Simulation summary

- Ge(001) surface, 8.5 Å film, hydrogen-capped: optB88-vdW (remark: doubtful: it includes the strain energy of another functional's geometry) γ (relative to bulk and molecular H$_{2}$) 0.592 J m-2
- ordered Sn$_{0.5}$Ge$_{0.5}$(11-20) surface [R-3m], 4.3 Å film, hydrogen-capped: r²SCAN (remark: doubtful: it includes the strain energy of another functional's geometry) γ (relative to bulk and molecular H$_{2}$) 0.297 J m-2
- Si$_{3}$GeSn$_{2}$(11-20) surface [P3m1], 4.2 Å film, hydrogen-capped: MACE-MPA-0 (machine-learned potential) γ (relative to bulk and molecular H$_{2}$) 0.133 J m-2
- SnSi2 [P3m1], (11-20) surface, 4.1 Å film, hydrogen-capped: GGA-PBE (remark: doubtful: it includes the strain energy of another functional's geometry) γ (relative to bulk and molecular H$_{2}$) 0.079 J m-2
- 3C-SiC [F-43m], (110) surface, 7.7 Å film, hydrogen-capped: GGA-PBEsol γ (relative to bulk and molecular H$_{2}$) -0.031 J m-2
- SnSi$_{2}$Ge$_{3}$(11-20) surface [P3m1], 4.1 Å film, hydrogen-capped: PET-OMAD-S (machine-learned potential) γ (relative to bulk and molecular H$_{2}$) 0.226 J m-2
- zinc-blende SiGe [F-43m], (110) surface, 3.9 Å film, hydrogen-capped: GGA-PBEsol γ (relative to bulk and molecular H$_{2}$) 0.228 J m-2
- diamond cubic Si [Fd-3m], (001) surface, 13.7 Å film, hydrogen-capped: GGA-PBE γ (relative to bulk and molecular H$_{2}$) 0.471 J m-2
- ordered Ge$_{0.75}$Si$_{0.25}$(11-20) surface [R3m], 6.0 Å film, hydrogen-capped: MS2 (remark: doubtful: it includes the strain energy of another functional's geometry) γ (relative to bulk and molecular H$_{2}$) 0.208 J m-2
- ordered Sn$_{0.25}$Si$_{0.75}$(100) surface [Pmma], 4.0 Å film, hydrogen-capped: r²SCAN (remark: doubtful: it includes the strain energy of another functional's geometry) γ (relative to bulk and molecular H$_{2}$) 0.150 J m-2
- C(111) surface [Fd-3m], 8.2 Å film, hydrogen-capped: PET-OMAD-S (machine-learned potential) γ (relative to bulk and molecular H$_{2}$) -0.906 J m-2
- ordered Ge$_{0.8}$Si$_{0.2}$(100) surface [C2/m], 5.8 Å film, hydrogen-capped: GGA-PBE γ (relative to bulk and molecular H$_{2}$) 0.397 J m-2
- gray tin (Sn), (110)-oriented surface, 6.9 Å film, hydrogen-capped: GGA-PBEsol γ (relative to bulk and molecular H$_{2}$) 0.473 J m-2
- SnC(10-10) surface [P6$_{3}$mc], 12.3 Å film, hydrogen-capped: GGA-PBE (remark: doubtful: it includes the strain energy of another functional's geometry) γ (relative to bulk and molecular H$_{2}$) -0.186 J m-2
- ordered Ge$_{0.75}$Sn$_{0.25}$(110) surface [C2/m], 4.0 Å film, hydrogen-capped: PET-OMat-S (machine-learned potential) γ (relative to bulk and molecular H$_{2}$) 0.336 J m-2
- Si$_{3}$Ge$_{2}$Sn(100) surface [Imm2], 8.0 Å film, hydrogen-capped: PET-MAD-S 1.6 (machine-learned potential) γ (relative to bulk and molecular H$_{2}$) 0.331 J m-2
- ordered Ge$_{0.25}$Si$_{0.75}$(001) surface [C2/m], 20.0 Å film, hydrogen-capped: GGA-PBE γ (relative to bulk and molecular H$_{2}$) 0.503 J m-2
- ordered Sn$_{0.5}$Ge$_{0.25}$Si$_{0.25}$(11-20) surface [P3m1], 6.3 Å film, hydrogen-capped: PET-OMAD-S (machine-learned potential) γ (relative to bulk and molecular H$_{2}$) 0.194 J m-2
- Ge$_{2}$Si(100) surface [I-4m2], 4.0 Å film, hydrogen-capped: GGA-PBE γ (relative to bulk and molecular H$_{2}$) 0.254 J m-2
- SnSiGe(010) surface [Cm], 8.4 Å film, hydrogen-capped: GGA-PBE γ (relative to bulk and molecular H$_{2}$) 0.272 J m-2
- ordered Si$_{0.5}$Sn$_{0.5}$(001) surface [Pmma], 6.1 Å film, hydrogen-capped: GGA-PBE γ (relative to bulk and molecular H$_{2}$) 0.826 J m-2